Calculated properties

We ran HSE12 on the (11-20) face of BaAg2 (P6/mmm) (9.6 Å slab) (remark: doubtful) and found that its DOS within ~0.2 eV of EF is 0.399 states/eV per atom.
When the (11-20) face of ScZrN2 (R-3m) (11.2 Å slab) is calculated with HISS (remark: doubtful), the DOS within ~0.2 eV of EF is 0.282 states/eV per atom.
When the (010) face of Au2GaSn2 (Cmc21) (19.4 Å slab) is calculated with MGGAC, the DOS within ~0.2 eV of EF is 0.270 states/eV per atom.
When the (11-20) face of Ni2Ga2Al (P-3m1) (4.0 Å slab) is calculated with TASK, the DOS within ~0.2 eV of EF is 0.586 states/eV per atom.
We ran r²SCAN on the (100) face of MgMnSi (P4/nmm) (3.8 Å slab) and found that its DOS within ~0.2 eV of EF is 0.436 states/eV per atom, its degree of spin polarisation around EF is -15.54 % and its largest local spin magnetic moment μ_spin is 3.822 Bohr magnetons.
When the (001) face of ZrIr2Si (Cmcm) (10.3 Å slab) is calculated with r²SCAN+SOC, the DOS within ~0.2 eV of EF is 0.636 states/eV per atom.
We ran GGA-PBEsol on the (010) face of Ti2V2C3 (C2/m) (4.5 Å slab) and found that its DOS within ~0.2 eV of EF is 0.695 states/eV per atom.
We ran GGA-PBEsol on IrNiCu4 (P4/mmm) and found that its DOS within ~0.2 eV of EF is 0.792 states/eV per atom, its G_VRH is 70.54 GPa, its Young's modulus E in the Hill approximation is 189.9 GPa, its C11 is 301.5 GPa, its C12 is 156.9 GPa and its C13 is 183.8 GPa.
We ran HSE on the (110) face of Ca5Mg4Y (P4/mmm) (5.5 Å slab) (remark: doubtful) and found that its DOS within ~0.2 eV of EF is 0.771 states/eV per atom.
We ran HSEsol on the (100) face of V2O3 (C2/m) (14.9 Å slab) and found that its DOS within ~0.2 eV of EF is 0.217 states/eV per atom.
We ran WC on the (10-10) face of Pt5Al (P-62m) (4.1 Å slab) and found that its DOS within ~0.2 eV of EF is 1.592 states/eV per atom.
When the (11-20) face of V2CGe (R3m) (5.9 Å slab) is calculated with GGA-PBEsol, the DOS within ~0.2 eV of EF is 0.865 states/eV per atom.
We ran WC on the (001) face of Sr8Ag (I4/mmm) (4.4 Å slab) (remark: doubtful) and found that its DOS within ~0.2 eV of EF is 0.747 states/eV per atom.
We ran r²SCAN on a slab cut parallel to the (100) plane of CaFe2SiP (≈8 Å thick, Ca → Sr substitution at the outermost Ca sites) and found that its DOS within ~0.2 eV of EF is 0.406 states/eV per atom, its degree of spin polarisation around EF is -14.33 % and its largest local spin magnetic moment μ_spin is 2.471 Bohr magnetons.
When the (110) face of WMnFeAl (F-43m) (4.1 Å slab) is calculated with HSE, the DOS within ~0.2 eV of EF is 0.343 states/eV per atom, the degree of spin polarisation around EF is -66.12 % and the largest local spin magnetic moment μ_spin is 3.529 Bohr magnetons.
When the (10-10) surface of GdPdSb (P63mc) (11.8 Å film) is calculated with r²SCAN, the DOS within ~0.2 eV of EF is 0.195 states/eV per atom, the degree of spin polarisation around EF is 64.67 % and the largest local spin magnetic moment μ_spin is 7.105 Bohr magnetons.
We ran HSE12s on the (111) face of Sc6Si2C (Fm-3m) (20.0 Å slab) and found that its DOS within ~0.2 eV of EF is 0.807 states/eV per atom.
We ran HISS on the (100) face of Cu3InSe4 (I-42m) (8.4 Å slab) and found that its DOS within ~0.2 eV of EF is 0.396 states/eV per atom.
We ran GGA-PBEsol on W4Ir5Zn (P4/mmm) and found that its DOS within ~0.2 eV of EF is 0.434 states/eV per atom, its G_VRH is 174.7 GPa, its Young's modulus E in the Hill approximation is 443.9 GPa, its C11 is 650.2 GPa, its C12 is 109.6 GPa and its C13 is 230.0 GPa.
When the (100) surface of PdAu2Al6 (Immm) (8.5 Å film) is calculated with LDA, the DOS within ~0.2 eV of EF is 0.444 states/eV per atom.
When the (10-10) surface of CrPdP (P-62m) (5.5 Å film) is calculated with rev-vdW-DF2+SOC, the DOS within ~0.2 eV of EF is 0.521 states/eV per atom, the largest local spin magnetic moment μ_spin is 3.393 Bohr magnetons and the magnitude of the largest atomic orbital magnetic moment is 0.020 Bohr magnetons.
When the (0001) surface of Y2Pt6P (R-3m) (5.7 Å film) is calculated with r²SCAN (remark: doubtful), the DOS within ~0.2 eV of EF is 0.309 states/eV per atom.
We ran GGA-PBEsol on the (110) face of RuPtZnAl (F-43m) (12.7 Å slab) (remark: doubtful) and found that its DOS within ~0.2 eV of EF is 0.543 states/eV per atom.
We ran TASK on the (001) face of MoSi2 (Pnma) (4.2 Å slab) and found that its DOS within ~0.2 eV of EF is 0.210 states/eV per atom.
We ran HSE on a slab cut parallel to the (110) plane of FeCo5Al4 (≈8 Å thick, Al → Sn substitution at the outermost Al sites) and found that its DOS within ~0.2 eV of EF is 0.261 states/eV per atom, its degree of spin polarisation around EF is -6.93 % and its largest local spin magnetic moment μ_spin is 3.259 Bohr magnetons.
When Pd4Te (P-421c) is calculated with GGA-PBEsol, the DOS within ~0.2 eV of EF is 0.402 states/eV per atom, the G_VRH is 30.80 GPa, the Young's modulus E in the Hill approximation is 86.71 GPa, the C11 is 200.1 GPa, the C12 is 130.3 GPa and the C13 is 147.1 GPa.
We ran HSE on the (100) surface of RhPt3 (I4/mmm) (7.8 Å film) and found that its DOS within ~0.2 eV of EF is 0.971 states/eV per atom.
When a slab cut parallel to the (110) plane of Ti4RhAg (≈8 Å thick, Rh → Au substitution at the outermost Rh sites) is calculated with HSE, the DOS within ~0.2 eV of EF is 0.425 states/eV per atom, the degree of spin polarisation around EF is 9.25 % and the largest local spin magnetic moment μ_spin is 1.240 Bohr magnetons.
When the (100) surface of Sc4SiTe3 (I4/mmm) (8.5 Å film) is calculated with GAM, the DOS within ~0.2 eV of EF is 0.502 states/eV per atom.
When the (001) face of AuZn5 (P21/m) (11.3 Å slab) is calculated with r²SCAN (remark: doubtful), the DOS within ~0.2 eV of EF is 0.257 states/eV per atom.
We ran GGA-PBEsol on the (100) surface of CrFeCo2 (I-4m2) (5.2 Å film) (remark: doubtful) and found that its DOS within ~0.2 eV of EF is 1.496 states/eV per atom, its degree of spin polarisation around EF is -46.16 % and its largest local spin magnetic moment μ_spin is 2.593 Bohr magnetons.
When the (100) face of MgCuZn2Se4 (I-42m) (14.0 Å slab) is calculated with r²SCAN+D3(BJ), the DOS within ~0.2 eV of EF is 0.393 states/eV per atom.